Simulation summary

orthorhombic CrFeH (space group #51), +1.5% biaxial strain in the (100) plane, other dimensions held; DFT-r2SCAN; calculated energy band gap 0.00 eV
monoclinic AlAsS₂ (space group #13); DFT-r2SCAN; near-Fermi-level density of states (DOS, window half-width ≈ 0.2 eV) 0.157 states/eV per atom
tetragonal Cs₂CrClBr₅ (space group #107), spins alternating (110) planes; r2SCAN+SOC; near-Fermi-level density of states (DOS, window half-width ≈ 0.4 eV) 1.149 states/eV per atom; largest on-site spin moment 2.772 μB; largest single-atom μ_orb (magnitude) 0.030 μB
tetragonal Zr₂CoNiPb₂ (space group #115); DFT (LDA); net magnetization 0.00 μB per atom